First-principles data

Y3AlSe2, (001) film, about 13 Å thick (on the ordered crystal's own axes), with Sc for the outermost Y by optPBE-vdW => calculated band gap 0.00 eV
Sc$_2$RuZn$_2$ (101) surface (I4/mmm, No. 139), t$_{film}$ = 12.6 Å by HSE12s => calculated band gap 0.00 eV
V$_3$Mo (Fm-3m, No. 225) by HISS => calculated band gap 0.00 eV
VW$_2$Cr$_3$ (P4/mmm, No. 123) by DFT-HSE06 => calculated band gap 0.00 eV
Ba3Sr (Cmcm), (001) surface, 10.3 Å film by DFT-HSE06 => calculated band gap 0.00 eV
strontium peroxide (100) surface (Immm, No. 71), t$_{film}$ = 6.3 Å by HISS => calculated band gap 3.73 eV
HfPdAgAl (F-43m, No. 216) by DFT-HSE06 => calculated band gap 0.00 eV
MnAu2Ag6 (P-1) by DFT-HSE06 => calculated band gap 0.00 eV
Mo$_2$AlC (11-20) surface (R3m, No. 160), t$_{film}$ = 9.0 Å by DFT (LDA) => calculated band gap 0.00 eV
NaCuZrTe$_3$ (100) surface (Pnma, No. 62), t$_{film}$ = 14.7 Å by r2SCAN+D3(BJ) (remark: doubtful: the gap is so narrow that the bands may be crossed or inverted) => calculated band gap 0.08 eV
ordered Nb$_{0.75}$Ta$_{0.25}$ (Fmmm, No. 69) by DFT (LDA) => calculated band gap 0.00 eV
Mg$_2$PtPd$_3$ (Cmmm, No. 65) by DFT-HSE06 => calculated band gap 0.00 eV